Crystal, System, Theory, Bader partial charge q on one oxygen atom lying 2.9 Å from the defect center [e], Bader partial charge q on one hafnium atom lying 3.1 Å from the defect center [e], Bader partial charge q on one hafnium atom lying 3.3 Å from the defect center [e], "O QTAIM charge (single atom, 3.4 Å from the defect centre, lower-valued of 2 site types there) [e]", Bader charge of one O atom 3.4 Å from the defect center (higher value of the 2 types at that distance) [e], Bader partial charge q on one hafnium atom lying 3.6 Å from the defect center [e]
monoclinic hafnia, "nearest-neighbor Cu_i–C_O pair, defect charge -1, O site with CN = 4, host d(O–Hf) = 2.14–2.25 Å", DFT-r2SCAN, -1.31, 2.53, 2.63, -1.35, -1.29, 2.61